Calculated properties

Q: What does hybrid DFT (HSE06) give for MnAgF6 (P-1, triclinic)?
A: The computed band gap is 2.3 eV.

Q: What does r2SCAN shifted to the HSE06 gap give for CuAg2P4O12 (C2/c, monoclinic)?
A: The onset of direct absorption at 1 per μm is 3.44 eV, the computed onset above band gap is 0.03 eV, the onset of direct absorption at 10 per μm is 5.97 eV, the direct absorption at 589 nm is 0.00 per μm and the efficiency of an ideal solar cell 0.5 μm thick by direct absorption is 0.9 %.

Q: What does DFT (r2SCAN) give for Pt12FeV3 (P4/mmm, tetragonal)?
A: The states at the Fermi level per eV per atom of its element (V 3d) is 1.62, the states at the Fermi level per eV per atom of its element (Fe 3d) is 0.59 and the states at the Fermi level per eV per atom of its element (Pt 5d) is 0.74.

Q: What does r2SCAN shifted to the HSE06 gap + spin-orbit coupling give for BiLuO3 (Pnma, orthorhombic)?
A: The onset of direct absorption at 1 per μm is 3.76 eV, the computed onset above band gap is 0.25 eV, the onset of direct absorption at 10 per μm is 3.89 eV, the direct absorption at 589 nm is 0.00 per μm and the efficiency of an ideal solar cell 0.5 μm thick by direct absorption is 0.5 %.

Q: What does r2SCAN+U give for TiVO4 (Cm)?
A: The electron mass (along b) is 0.95 m_e, the electron mass (at 4° from c) is 1.5 m_e and the electron mass (at 4° from the normal to the bc plane) is 38 m_e.

Q: What does r2SCAN+U give for V2O3F (Amm2, orthorhombic)?
A: The volume is 11 Å³ per atom.

Task: estimate the r2SCAN+U result for Ni2La3BaO8 (Amm2, orthorhombic).
Answer: gap slope with pressure 2.0 meV/GPa, computed gap slope with log volume -0.30 eV, computed least direct gap slope with log volume -0.30 eV, log moment slope with log volume 0.37 and hydrostatic bulk modulus 150 GPa

Q: What does DFT (r2SCAN) give for GaCaSr (Pnma, orthorhombic)?
A: The states at the Fermi level is 0.67 per eV per atom.